| Formula | Space group | System | lab value | Theory | Remark | Result |
|---|---|---|---|---|---|---|
| triclinic HfGeSi2N4O2 | P1 | - | - | DFT (PBE) | - | orientationally averaged effective hole mass (harmonic average) 1.570 m0; energy of mixing ΔE_mix (reference states: GeSiN2O and HfSiN2O, both in space group Cm) 25.16 meV per atom |
| (100)-oriented orthorhombic Ga3PAs2 surface | Imm2 | 7.9 Å film | - | DFT (r2SCAN) | - | E_surf 0.77 J/m^2 |
| ScTaO4 | I-4m2 | - | - | DFT (PBEsol) | - | atomic volume 13.1 Å³/atom |
| Cs2ScAgCl6 | Fm-3m | neutral Cs vacancy, 30-atom cell | - | DFT (PBEsol) | - | total magnetization of the cell 1.001 μB; largest atomic spin magnetic moment 0.136 μB |
| Al2PN | P-4m2 | - | - | DFT (LDA) | - | average DOS within approximately ±0.4 eV of the Fermi level 0.092 states/eV per atom |
| MgAg2 | Cmcm | (001) surface, 4.8 Å film | - | DFT (PBEsol) | - | average DOS within approximately ±0.2 eV of the Fermi level 0.416 states/eV per atom |
| tetragonal TiZrN2 | P4/mmm | - | - | DFT (PBE) | - | average DOS within approximately ±0.2 eV of the Fermi level 0.428 states/eV per atom; Fermi-surface average of vF 7.138 10⁵ m/s |
| tetragonal NiCoMn2 | P4/mmm | - | - | DFT (PBEsol) | without LO-TO splitting | ω_max(Γ) 298 cm^-1 |
| orthorhombic NiCoMg4 | C222 | - | - | DFT (PBEsol) | - | avg. distance from Co to its 10 NNs 2.628 angstrom |
| (100)-oriented tetragonal MoWN surface | I-4m2 | 6.3 Å film | - | MACE-MPA-0 (machine-learned potential) | - | E_surf 2.00 J/m^2 |
| rhombohedral InAg2 | R-3m | - | - | DFT (PBE) | - | unit-cell edge length a 3.118 angstrom; c-axis length 21.50 angstrom; mass per unit volume 9.097 g cm⁻³; average nearest-neighbor distance ⟨dNN⟩ 2.950 angstrom; shortest nearest-neighbor distance 2.908 angstrom |
| (100)-oriented orthorhombic NiPtV surface | Imm2 | 6.6 Å film | - | DFT (PBEsol) | - | E_surf 2.77 J/m^2 |
| tetragonal Cs2FI | P4/mbm | - | - | DFT (PBEsol) | - | electron effective mass m* 0.36 m0 |
| (100)-oriented tetragonal SnSiO4 surface | P-421m | 9.1 Å film | - | PBEsol+D3(BJ) | doubtful: it includes the strain energy of another functional's geometry | E_surf 1.51 J/m^2 |
| rhombohedral InAlO3 | R32 | point defect Al_In^{×}, 40-atom cell, from the pure elements | - | revPBE | doubtful: it includes the strain energy of another functional's geometry | ΔEf -3.76 eV |
| tetragonal YOCl | P4/nmm | (100) surface, 9.8 Å film | - | PBE0@PBE | - | ionization potential (IP) 7.50 eV |
| orthorhombic HfPbO3 | Pbam | point defect Sb_Pb (4-fold site), 1 in 8 | - | DFT (PBEsol) | - | unit-cell edge length a 5.847 angstrom; unit-cell edge length b 11.68 angstrom; c-axis length 8.159 angstrom; average bond length at the dopant site (4 nearest neighbors) 2.448 angstrom; relative variation of the volume per atom 0.070 % |
| orthorhombic PAsO4 | Pnma | 2D sheet, 2 layers | - | rev-vdW-DF2 | - | conduction band minimum below the vacuum level 4.89 eV |
| Al | Fm-3m | (110) surface, 8.5 Å film | Al (fcc, Fm-3m): mean surface energy 1.14 J/m² | DFT (PBE) | doubtful: it includes the strain energy of another functional's geometry | E_surf 1.06 J/m^2 |
| YScInN3 | P3m1 | neutral Y vacancy, 24-atom cell | - | DFT (r2SCAN) | - | average outward relaxation of the first-neighbor shell around the defect 0.134 angstrom; max. displacement of host atoms 0.154 angstrom |
| monoclinic Cu5Ni | C2/m | - | - | DFT (PBEsol) | - | average DOS within approximately ±0.2 eV of the Fermi level 0.420 states/eV per atom |
| MoSnW2S6Se2 | - | 2D sheet | - | WC | - | average DOS within approximately ±0.4 eV of the Fermi level 0.383 states/eV per atom |
| B1 InN | - | point defect O_N, 25% O | - | DFT (PBE) | - | unit-cell edge length a 4.779 angstrom; average bond length at the dopant site (6 nearest neighbors) 2.389 angstrom; relative variation of the volume per atom 4.549 % |
| Pd | - | (001)-oriented slab, about 10 Å thick, with Au for the outermost Pd | - | DFT (PBE) | - | work function φ 5.25 eV |